{"formula": "reaction NbCl5(NH3)(g) → NbCl5(g) + NH3(g)", "xc": "PBE0-D3(BJ)//ωB97X-D3(BJ)", "remark": "not checked against measurements", "ΔE_diss(0 K) [eV]": 1.07}
{"formula": "RuAl (ruthenium aluminide)", "sg": "Pm-3m", "case": "pair of oxygen interstitials, CsCl type structure, 108-site supercell, 3.73 Å apart, sharing no host neighbours, each O beside 2 Al and 3 Ru", "xc": "PBEsol on rescaled r2SCAN geometries", "remark": "not checked against measurements; the interaction reaches far, so further shells and periodic images may matter", "Eb (positive if bound) [eV]": -0.219}